DFT results

Task: estimate the LDA result for AgIn2AsTe2 in I-4m2, no. 119.
Answer: volume 30.1 Å^3/atom

Q: What does PBEsol give for LaAuSeTe in R-3m?
A: The ΔE_f is -1.12 eV/atom.

Q: What does HSE06 give for Cd4TeO3 in P-43m, no. 215 (remark: doubtful: it includes the strain energy of another functional's geometry)?
A: The formation energy referenced to the F-43m phases of CdTe and CdO is 171.4 meV atom⁻¹.

Q: What does optB86b-vdW give for K2CaI2Br2 in Cm, no. 8?
A: The calculated bandgap is 3.50 eV.

Q: What does PBEsol give for CsAgMgTe2 in I-4m2?
A: The minimum optical phonon frequency ω_min at the Γ point (imaginary modes negative) is 44.90 cm^-1, the ε_∞ (isotropic average) is 6.360, the long-wavelength refractive index n_∞ averaged over polarisation directions is 2.522 and the birefringence (n_e − n_o) is -0.151.

Task: estimate the r2SCAN result for RuNiCuAl2 in I4mm, no. 107 (+1.2% uniaxial strain along [110]).
Answer: electronic density of states near the Fermi level (within about 0.2 eV) 0.425 states/eV per atom, directionally averaged bare plasma frequency 5.174 eV, product of resistivity and electron mean free path, averaged over directions 10.48 10⁻¹⁶ Ω m², strain energy 1.469 meV atom⁻¹ and axial stress under uniaxial loading (tensile positive) 3.022 GPa

Task: estimate the HSE12 result for SrPtZn in P63/mmc, no. 194.
Answer: minimum optical phonon frequency ω_min at the Γ point (imaginary modes negative) 53.89 cm^-1

Task: estimate the r2SCAN result for ordered PbGe0.5Si2.5 in P3m1, no. 156.
Answer: volume 24.9 Å^3/atom

Q: What does r2SCAN give for Rb2KInBr4 in P2/m, no. 10 (remark: doubtful)?
A: The reciprocal of the direction-averaged inverse hole effective mass is 2.020 m_e.

Task: estimate the HSE06 result for hafnium(IV) sulfide (HfS2) in Pca21, no. 29.
Answer: ΔE_f -1.61 eV/atom

Q: What does optPBE-vdW give for cubic trilithium antimonide (+1.2% shear strain between [110] and [001])?
A: The strain energy is 0.374 meV atom⁻¹ and the shear stress is 0.570 GPa.

Task: estimate the r2SCAN result for β-NbNO (remark: without LO-TO splitting).
Answer: top zone-centre optical mode 809 cm^-1

Task: estimate the HSE06 result for GeClBr in C2/m, no. 12 (at 2 GPa).
Answer: calculated lowest direct bandgap 3.102 eV

Task: estimate the HSE06+D3 result for ordered InTe0.5Se0.5 in Cm, no. 8 (+2% uniaxial strain along [010]).
Answer: calculated bandgap 1.02 eV

Q: What does PET-OMAD-S (machine-learned potential) give for InGa4As4Sb in R3m?
A: The ΔE_f is -0.21 eV/atom.

Task: estimate the DD-r2SCANH result for BiGaO2S in P4mm, no. 99.
Answer: calculated lowest direct bandgap 3.914 eV